Simulation summary

When ReRuOs2 (P-6m2) is calculated with r²SCAN, the density ρ is 19.68 g/cm^3, the energy above the convex hull of competing phases is 45 meV/atom and the density of states at the Fermi level is 0.67 per eV per atom. When La2NdTe3 (P-62m) is calculated with r²SCAN, the density ρ is 6.52 g/cm^3, the energy above the convex hull of competing phases is 69 meV/atom and the density of states at the Fermi level is 0.37 per eV per atom. We ran r2SCAN+rVV10 on a (100)-oriented surface of CdBe4Te5 (No. 115) and found that its γ_surf is 0.49 J/m². We ran r²SCAN on Zn3GaAl4 (No. 160) and found that its heat of formation is 0.04 eV atom⁻¹. When Zn3Ru8Te19 (No. 31) is calculated with r2SCAN+rVV10, the average volume per atom is 23.6 Å^3/atom. When K6InO3 (No. 12) is calculated with r2SCAN+rVV10, the density ρ is 1.83 g/cm^3, the cohesion energy is 2.72 eV atom⁻¹ and the density of states at the Fermi level is 0.257 per eV per atom. We ran r²SCAN on a (201)-oriented surface of CaAuGa (No. 62) and found that its electron work function is 3.31 eV. We ran r2SCAN+rVV10 on a (001)-oriented surface of Cd6InSb4I3 (No. 119) (remark: may be polar) and found that its γ_surf is 0.62 J/m². When ScPt2Pb (No. 194) is calculated with r²SCAN, the heat of formation is -0.75 eV atom⁻¹. When CaLaNb2O3N3 (No. 26) is calculated with HSE, the average volume per atom is 13.1 Å^3/atom. We ran Boltzmann equation in r2SCAN on BaMnAsF (No. 129) and found that its off-diagonal fraction κOD/κL at 300 K (BTE, r2SCAN) is 1.50 % and its mean fractional phonon linewidth at T = 300 K from r²SCAN Boltzmann transport calculations is 1.19 %. We ran r2SCAN+U on CuZnF4 (C2/m) and found that its B0 is 111 GPa.